HSE06 gives a substitutional selenium atom (SeC) in diamond (C) (charge +1, spin 1/2, about Cs symmetry, nucleus: C with 4 C at 1.52 to 1.56 Å, 2.46 Å from the atom with the most spin) a ¹³C hyperfine tensor eigenvalue with the smallest absolute value of 40.8 MHz, an intermediate-magnitude principal value of the ¹³C hyperfine tensor of 41.1 MHz, an A(¹³C) principal value (largest in magnitude) of 43.3 MHz and a core-polarization correction to the ¹³C Fermi-contact hyperfine coupling of 1.59 MHz.